First-principles data

PET-OMat-S (machine-learned potential) gives CsCdF2I (Pmmm) (-1% biaxial strain in the (001) plane) an energy difference ΔE with respect to the unstrained lattice of 0.998 meV/atom and a mean in-plane stress (negative in compression) of -0.586 GPa.